Computed values

In on Si's site near the interface of SiO2 on Si0.75Ge0.25(001) strained to Si, 3.5 angstroms inside the Si0.75Ge0.25 from interface 1
functional: r²SCAN
remark: one site in one model; shallow levels aren't counted
charge state with the lowest formation energy at every Fermi level in the Si0.75Ge0.25 gap: -1 e